[optB88-vdW//rev-vdW-DF2] reaction vtms* → Si(CH3)3* + CH2CH* on Al/Cu-terminated θ-CuAl2(101), vtms: vinyltrimethylsilane, SiC5H12 (remark: the same calculation in rev-vdW-DF2 missed its lab check; the surface itself rearranges): activation barrier from the adsorbed reactant = 1.31 eV, energy of the transition state relative to the gas-phase reactant = 0.33 eV
[optB88-vdW//rev-vdW-DF2] reaction SiHCl3* → SiHCl2* + Cl* on Si-terminated MnP-type RhSi(011) (axes b < a < c) precovered with 7.6 Cl per nm², slab cell with a surface area of 1.58 nm² (remark: the same calculation in rev-vdW-DF2 missed its lab check on clean surfaces' barriers; the layer rearranges into a higher form than its reference, and a lower one may exist): activation barrier from the adsorbed reactant = 2.15 eV, energy of the transition state relative to the gas-phase reactant = 1.69 eV
[rev-vdW-DF2] Al(CH₃)₂* → Al(CH₃)* + CH₃* on the Al/Rh-terminated RhAl(110) surface with 9.9 preadsorbed Al atoms/nm², slab cell with a surface area of 1.01 nm² (remark: this method missed its lab check on clean surfaces' barriers; the saddle is mainly another motion than the bond's breaking): activation barrier from the adsorbed reactant = 0.01 eV, reverse activation barrier from the separately adsorbed products = 1.01 eV, energy of the transition state less that on the clean surface, both relative to the gas = 0.14 eV
[RPBE//rev-vdW-DF2] reaction TiF4* → TiF3* + F* on Al-terminated γ-TiAl(110) precovered with 17.5 Al per nm², slab cell with a surface area of 1.37 nm² (remark: the saddle has no imaginary mode on a rigid slab): activation barrier from the adsorbed reactant = 0.54 eV, energy of the transition state relative to the gas-phase reactant = 0.05 eV, energy of the transition state less that on the clean surface, both relative to the gas = 0.54 eV
[RPBE//rev-vdW-DF2] SiH₃Cl* dissociation to SiH₃* and Cl* on CH₃CH(CH₃)O-precovered (4.4 nm⁻²), Si-terminated C54-TiSi₂(111), slab cell with a surface area of 1.36 nm² (remark: the surface itself rearranges; the layer rearranges into a lower form than its reference; an adsorbed state may be short-lived; the layer has a lower arrangement that the search missed; the saddle has no imaginary mode on a rigid slab; counts from the reactant's rearranged layer; the top may be too high, as its layer is in a higher form than the reactant's; the search may have missed a lower arrangement of the layer; further bonds break past the saddle): activation barrier from the adsorbed reactant = 1.58 eV
[r2SCAN+rVV10//rev-vdW-DF2] dissociation of adsorbed MoF₆ into adsorbed MoF₅ and F on CO-precovered Mo(110) (10.7 CO per nm²), slab cell with a surface area of 1.12 nm² (remark: the same calculation in rev-vdW-DF2 missed its lab check on clean surfaces' barriers): activation barrier from the adsorbed reactant = 0.25 eV
[rev-vdW-DF2] reaction Rh(C2H4)2(acac)* → Rh(C2H4)2* + acac* on Rh(111) precovered with 15.9 Zn per nm², 1.57 nm² cell, acac: acetylacetonate (remark: this method missed its lab check on clean surfaces' barriers; DFT didn't follow the whole path): activation barrier from the adsorbed reactant = 0.66 eV, energy of the transition state relative to the gas-phase reactant = -0.14 eV
[RPBE//rev-vdW-DF2] CH₂NH* → CH₂N* + H* on the Sc/Si-terminated ScSi(010) surface (lattice constants c < a < b): activation barrier from the adsorbed reactant = 1.15 eV, energy of the transition state relative to the gas-phase reactant = 0.00 eV
[rev-vdW-DF2] CoSi₂(110) surface reaction SiCl₃N(C(CH₃)(NCH(CH₃)₂))(CH(CH₃)₂) → SiCl₂N(C(CH₃)(NCH(CH₃)₂))(CH(CH₃)₂) + Cl (Co/Si termination, all species adsorbed) (remark: this method missed its lab check; a lower, chelated state may have been missed): activation barrier from the adsorbed reactant = 0.63 eV
[rev-vdW-DF2] reaction Si2H6* → 2 SiH3* on Si-terminated tetragonal MoSi2(112) precovered with 4.0 N(CH3)2 per nm², slab cell with a surface area of 1.24 nm² (remark: this method missed its lab check on clean surfaces' barriers; the barrier may be too high, as the path starts above the reactants' lowest state): activation barrier from the adsorbed reactant = 1.38 eV, energy of the transition state relative to the gas-phase reactant = 1.04 eV, energy of the transition state less that on the clean surface, both relative to the gas = 0.86 eV
[rev-vdW-DF2] the reaction CH3CH(CH3)NC(CH2)NCH(CH2)CH2* → CH3C(CH3)NC(CH2)NCH(CH2)CH2* + H* on Ni/Si-terminated NiSi(010) (axes b < a < c) (remark: this method missed its lab check): activation barrier from the adsorbed reactant = 1.01 eV
[rev-vdW-DF2] surface reaction TaF₅* → TaF₄* + F* on silicon-terminated TaSi₂(10-12) precovered with 3.9 N(CH₃)₂/nm², slab cell with a surface area of 1.53 nm² (remark: this method missed its lab check on clean surfaces' barriers; the layer rearranges into a higher form than its reference, and a lower one may exist): activation barrier from the adsorbed reactant = 1.13 eV, energy of the transition state relative to the gas-phase reactant = 0.79 eV